1. an O vacancy with added 2 F near the interface of amorphous SiO2 on amorphous InGaZnO4 (model 2), 1.2 Å into the amorphous InGaZnO4 from interface 1: HISS (remark: one site in one model; the defect moves or rebonds away from this site; a nearby site is lower; a lower structure may be missing; not checked against measurements) passivation reaction energy (negative if exothermic) exchanging atoms with F2 molecules (Fermi level at mid-gap of amorphous InGaZnO4) -4.98 eV, passivation reaction energy (negative if exothermic) from 2 HF, releasing H2 (Fermi level at mid-gap of amorphous InGaZnO4) 1.10 eV